Calculated properties

formula & system & theory & remark & ε(0/-1) − E$_{VBM}$, 4H-SiC [eV] \\
\hline
interstitial O near the polar-face SiO$_2$/4H-SiC interfaces, model 3 & 2.8 Å deep in amorphous SiO$_2$, counted from interface 1 (Si face (0001) of 4H-SiC), coordinated by 2 Si at charge 0, by 2 Si at charge -2 & r²SCAN & one site in one model; the defect moves or rebonds away from this site; the same calculation in HSE06 missed its lab check & 0.83 \\